{"formula": "Co_1 on monolayer WSe₂", "xc": "r²SCAN+rVV10", "remark": "this method missed its lab check on barriers; assumes that the spin changes freely along the path", "ΔE_hop, easy direction [eV]": 0.594}